Simulation summary

orthorhombic InPt2Cd (Pmm2, No. 25) by BEEF-vdW => volume per atom 18.3 A^3/atom